Computed values

the reaction BF* → B* + F* on Mo(111) / harmonic transition-state theory on RPBE//rev-vdW-DF2 / log₁₀ of the forward rate constant k<sub>f</sub> (s⁻¹) at 200 °C: 4.9 / log₁₀ of the forward rate constant k<sub>f</sub> (s⁻¹) at 300 °C: 6.2 / log₁₀ of the forward rate constant k<sub>f</sub> (s⁻¹) at 400 °C: 7.1 / log10 of the reverse rate constant in s⁻¹ at 300 °C, per site at unit coverages: 3.8